Simulation summary

Task: estimate the PET-OMat-S (machine-learned potential) result for TaRuIrCo (space group Pmmm, no. 47).
Answer: E$_{form}$ -0.4 eV per atom